Computed values

With DFT-PBE, we obtain for Hg2TeSe in P-4m2 a mixing energy relative to HgTe and HgSe in the F-43m structure of 10.88 meV per atom.